{"compound": "reaction MoCpN* → Mo(Cp)* + N* on Mo(110)", "method": "optB88-vdW//rev-vdW-DF2", "remark": "the same calculation in rev-vdW-DF2 missed its lab check", "reaction barrier measured from the adsorbed reactant [eV]": 0.96}
{"compound": "reaction Al(CH3CH(CH2)CH3)(CH2CHCH2)* → Al(CH3CH(CH2)CH3)* + CH2CHCH2* on Al/Co-terminated CoAl(110)", "method": "RPBE//rev-vdW-DF2", "reaction barrier measured from the adsorbed reactant [eV]": 0.19}